Ti4RuNi3Si4 in Pm / r²SCAN+SOC / density of states within about 0.4 eV of the Fermi level: 0.645 states/eV per atom
TaWMoSi6 in I4mm, neutral Ta-on-W antisite, 36-atom cell / HSE06 / density of states within about 0.4 eV of the Fermi level: 0.175 states/eV per atom
HfZrNbN3 in P-6m2, Ti substituting for Hf, 1 in 8 / PBEsol / density of states within about 0.4 eV of the Fermi level: 0.265 states/eV per atom
Mg8LaZn4 in I4/mmm, neutral H interstitial, 52-atom cell / HSE06 (remark: doubtful) / density of states within about 0.4 eV of the Fermi level: 0.250 states/eV per atom
tetragonal Ti<sub>8</sub>CoRu<sub>11</sub>Ir<sub>4</sub>Al<sub>8</sub> in I4mm, No. 107 / HSE06 / density of states within about 0.4 eV of the Fermi level: 0.197 states/eV per atom
tetragonal Mg<sub>2</sub>WRh<sub>3</sub> in P4/mmm, No. 123, neutral W-on-Mg antisite defect (W<sub>Mg</sub>), 24-atom supercell / optPBE-vdW / density of states within about 0.4 eV of the Fermi level: 0.532 states/eV per atom
monoclinic Hf<sub>2</sub>ZrAgN in P2/m, No. 10 / r2SCAN / density of states within about 0.4 eV of the Fermi level: 0.486 states/eV per atom
monoclinic WMoO<sub>4</sub> in C2/m, No. 12 / PBEsol / density of states within about 0.4 eV of the Fermi level: 0.238 states/eV per atom
orthorhombic RhPtGe<sub>2</sub> in Pmn2<sub>1</sub>, No. 31, Rh-site Co (Co<sub>Rh</sub>), substitution level 1/8 / PBEsol / density of states within about 0.4 eV of the Fermi level: 0.252 states/eV per atom
Hf8CN5 in Cm, neutral Hf vacancy (site 6 of 8), 28-atom cell / MS-B86bl / density of states within about 0.4 eV of the Fermi level: 0.382 states/eV per atom
TaNb2ReS8 in Imm2, neutral S vacancy (site 2 of 4), 24-atom cell / rVV10 / density of states within about 0.4 eV of the Fermi level: 0.289 states/eV per atom
monoclinic Sr<sub>3</sub>Ga<sub>2</sub>Al<sub>2</sub> in C2/m, No. 12, Al-site Tl (Tl<sub>Al</sub>), substitution level 1/8 / r²SCAN+rVV10 / density of states within about 0.4 eV of the Fermi level: 0.548 states/eV per atom